Computed values

According to r2SCAN, the (001) surface of Ca8As2S5 (C2/m) has a surface energy γ of 0.68 J m-2. According to r2SCAN, the (21-31) surface of MgMo6O12 (R-3) (remark: may be polar) has a surface energy γ of 1.58 J m-2. According to r2SCAN, a SrGd₁₁Cu₃ThO₂₄(101̄) slab (P1) (remark: may be polar) has a surface energy γ of 1.10 J m-2. According to r2SCAN, a La₂AlRuO₆(211) slab (P2₁/c) has a surface energy γ of 1.36 J m-2. At the r2SCAN level, an o-Zr₃N₄(100) slab shows a surface energy γ of 1.76 J m-2. At the r2SCAN level, a Cd₁₅PdTe₁₅(100) slab (Pmn2₁) shows a surface energy γ of 0.24 J m-2. At the r2SCAN level, a Be₃TaN₃(101̄1) slab (P6₃/mmc) shows a surface energy γ of 2.19 J m-2. According to r2SCAN, a Mg₁₅PdHf₁₆N₃₂(101) slab (I4̄m2) has a surface energy γ of 1.65 J m-2. At the r2SCAN level, a Ru₇IrO₁₆(114) slab (Immm) shows a surface energy γ of 1.63 J m-2. At the r2SCAN+rVV10 level, a Cs₃Al₁₂O₅N₉(001) slab (P4̄2m) shows a surface energy γ of 0.07 J m-2. At the r2SCAN level, a Zn₂As₂O₇(011) slab (C2/c) (remark: perhaps lowered by a distortion) shows a surface energy γ of 0.73 J m-2. At the r2SCAN level, the (010) surface of Mg2SeS (Pnma) shows a surface energy γ of 0.54 J m-2. At the r2SCAN+rVV10 level, a TlScS₂(0001) slab (R3̄m) shows a surface energy γ of 0.33 J m-2. At the r2SCAN level, the (20-25) surface of Mg2Ni3Cu (R-3m) (no spin) shows a surface energy γ of 1.77 J m-2. According to r2SCAN+U, a KNiBO₃(110) slab (P2₁3) has a surface energy γ of 0.65 J m-2. According to r2SCAN+rVV10, a KNa₂BiTe₃(110) slab (P2₁3) has a surface energy γ of 0.33 J m-2.